DFT results

PET-MAD-S 1.6 (machine-learned potential) predicts that the scandium gallium copper oxide Sc₂GaCu₃O₆ in C2/m, monoclinic has an average lattice thermal conductivity at 300 K of 15.50 W/m·K and a mean phonon thermal conductivity κph at 300 K, excluding phonon-isotope scattering of 15.68 W/m·K.
HSE06+BSE predicts that tetragonal SrC2 in I4/mmm (-3% biaxial strain in the (001) plane) has an electron–hole binding energy of the lowest direct excitonic state of 0.698 eV and an index of refraction at 589 nm (excitons included) of 2.051.
BEEF-vdW predicts that Mg4Rh3Cu in R-3m has a V/N of 15 Å3/atom.
DFT-PBEsol predicts that LaHSe₂ in P2₁/m, monoclinic (remark: without LO-TO splitting) has a top zone-centre optical mode of 2275 1/cm.
DFT (LDA) gives Ga₂AlBSb₄ in P4̄2m, tetragonal a C44 of 47.37 GPa, a Poisson's ratio (Hill) of 0.255, an empirically predicted hardness HV of 5.757 GPa, a polycrystalline longitudinal sound velocity of 4.590 km s⁻¹, an isotropic aggregate VS of 2.631 km s⁻¹ and a ΘD (elastic) of 297.4 K.
HISS+SOC predicts that TaAlC2 in P4/mmm has a V/N of 10 Å3/atom.
DFT (r2SCAN) predicts that In₄AsP₂Te in Cmmm, orthorhombic (remark: without LO-TO splitting) has a top zone-centre optical mode of 201 1/cm.
DFT-PBEsol predicts that barium hexafluoroplumbate (BaPbF₆) in R3̄, rhombohedral has a calculated minimum direct band gap of 3.342 eV.
DFT-PBEsol predicts that the rubidium silver gold sulfide Rb₂AgAuS₂ in P6̄m2, hexagonal has a frequency of the lowest Γ-point optical mode (negative values denote imaginary frequencies) of 39.90 1/cm.
PET-OMat-S (machine-learned potential) gives LaMg6In2 in P4/mmm (remark: without LO-TO splitting) a top zone-centre optical mode of 240 1/cm.
rev-vdW-DF2 predicts that the vanadium ruthenium cobalt silicide VRuCoSi₃ in R3m, rhombohedral (at 12 GPa) has a V/N of 13 Å3/atom.
MS2 gives GeNi₃Si₂ in P4mm, tetragonal a ΔHf of -0.1 eV atom⁻¹.
hybrid DFT (HSE06) gives the scandium gallium oxide ScGaO₃ in R3̄c, rhombohedral a calculated minimum direct band gap of 5.670 eV and a harmonic average of the effective mass of holes over crystal directions of 1.111 m0.
DFT (r2SCAN) predicts that CsRbNaAlH₆ in F4̄3m, cubic (+0.5% (001) biaxial strain) has a strain energy of 0.104 meV/atom and a ⟨σ∥⟩ (tension positive) of 0.220 GPa.
HISS+SOC gives Au2PtIn in I4/mmm a calculated Eg of 0.0 eV.
PBEsol+D3 gives ZnInAsSe in R3m, rhombohedral (+1% (0001) biaxial strain) a strain energy of 1.863 meV/atom and a ⟨σ∥⟩ (tension positive) of 1.140 GPa.
DFT (r2SCAN) gives thortveitite (scandium disilicate) in C2/m, monoclinic (+2.4% biaxial (001) strain at constant perpendicular cell length) (remark: without LO-TO splitting) a top zone-centre optical mode of 1111 1/cm.
r²SCAN+rVV10 predicts that CsCl-type IrAl (+2.25% (110) biaxial strain) has a V/N of 14 Å3/atom.
DFT-PBEsol gives intermetallic Mo₂MnVPt₄ in Cmmm, orthorhombic a polycrystalline longitudinal sound velocity of 5.450 km s⁻¹, an isotropic aggregate VS of 3.049 km s⁻¹ and a ΘD (elastic) of 416.3 K.
hybrid DFT (HSE06) gives wurtz-stannite Ag₂CdSiS₄ (+1.6% biaxial (010) strain at constant perpendicular cell length) (remark: without LO-TO splitting) a top zone-centre optical mode of 515 1/cm.
PBEsol+D3(BJ) gives Mg₂Cd₂SeS₃ in P1, triclinic (remark: doubtful: it includes the strain energy of another functional's geometry) an excess enthalpy over a mechanical mixture of Pc MgCdSe₂ and Pc MgCdS₂ of 13.56 meV/atom.
DFT (r2SCAN) predicts that the calcium palladium germanide CaPdGe in P6₃/mmc, hexagonal has a ΔHf of -0.7 eV atom⁻¹.
DFT-PBEsol gives the zinc cadmium selenide ZnCd₄Se₅ in I4̄, tetragonal a calculated minimum direct band gap of 0.590 eV.
DFT-PBEsol predicts that intermetallic Hf₂PdAg in P4/mmm, tetragonal has a ΔHf of -0.3 eV atom⁻¹.
AFQMC gives the barium tin sulfide BaSnS₂ in Pm, monoclinic a cohesion energy of 4.348 eV atom⁻¹.
SG4 gives the barium antimonide BaSb in P6̄m2, hexagonal a V/N of 41 Å3/atom.
MACE-MPA-0 (machine-learned potential) predicts that the titanium molybdenum aluminum carbide Ti₂MoAlC₂ in P3m1, trigonal (remark: without LO-TO splitting) has a top zone-centre optical mode of 646 1/cm.
PET-MAD-S 1.6+D3(BJ) (machine-learned potential) predicts that the cesium rubidium chloride CsRbCl₂ in P4/mmm, tetragonal has a frequency of the lowest Γ-point optical mode (negative values denote imaginary frequencies) of 51.38 1/cm, an average lattice thermal conductivity at 300 K of 1.111 W/m·K, a basal-plane (⊥ c) lattice thermal conductivity at T = 300 K of 1.155 W/m·K, a κL along the c axis at 300 K of 1.021 W/m·K and a mean phonon thermal conductivity κph at 300 K, excluding phonon-isotope scattering of 1.113 W/m·K.
DFT (r2SCAN) gives intermetallic TaIrPtNi in I4̄m2, tetragonal a basal-plane ρλ of 13.85 10⁻¹⁶ Ω m² and a (ρλ)_c of 7.746 10⁻¹⁶ Ω m².
DFT-PBEsol predicts that Mg₄GeTe₃S₂ in Cm, monoclinic (remark: doubtful) has an average ε∞ of 14.76 and a long-wavelength index of refraction (isotropic average) of 3.842.
MACE-MPA-0 (machine-learned potential) predicts that the scandium thallium indium chloride ScTl₂InCl₆ in R3, rhombohedral (+3% strain along the [11̄00] axis, no transverse cell relaxation) has a strain energy of 2.210 meV/atom and a uniaxial normal stress (compression negative) of 0.656 GPa.
DFT-PBEsol gives Ta3NbNi2 in Amm2 a density of states N(E) averaged over approximately EF ± 0.4 eV of 0.862 states/eV per atom, a G_VRH of 66.96 GPa, a Young's modulus (Voigt–Reuss–Hill average) of 181.8 GPa, a highest Γ-point phonon frequency of the simulation cell of 238.9 1/cm, an excess enthalpy over a mechanical mixture of Fmmm Ta₂Ni and Fmmm Nb₂Ni of -0.542 meV/atom and a Poisson's ratio (Hill) of 0.357.